Computed values

crystal; space group; functional; computed electronic band gap [eV]
ordered Mo2.5W0.5Pt; C2/m, No. 12; HSEsol; 0.00